Calculated properties

K_Hf in a-Hf41Si11N48, sample mean, one value per site by PBEsol on r2SCAN geometries (remark: not checked against measurements; a learned potential made the glass; only 2 sites gave a value; sites were chosen for an easy hop of the host's atom) => energy barrier for hopping into an adjacent Hf vacancy 0.11 eV